Simulation summary

SnICl in Pnma, #62 by r2SCAN+rVV10 => mean on site force constant (Sn) 57 N/m, mean on site force constant (I) 46 N/m, mean on site force constant (Cl) 53 N/m